Within LDA, trigonal V2SnSrO8 (space group P-3m1, No. 164) (-4.5% (11-20) biaxial strain) is found to have a computed energy gap of 3.14 eV.
monoclinic Pb3SSe2 (space group C2/c, No. 15) was studied in optB88-vdW, where its computed energy gap equals 0.61 eV.
orthorhombic NiGe (uniaxial [010] strain of -1.5%) was studied in r2SCAN, where its computed energy gap equals 0.00 eV.
trigonal Al2InN3 (space group P-3m1, No. 164) was studied in B3LYP, where its computed energy gap equals 4.14 eV.